| Compound | Space group | Method | Calculated minimum vertical band gap [eV] |
|---|---|---|---|
| Al6BGaP8 | No. 111 | DFT (PBE) | 1.405 |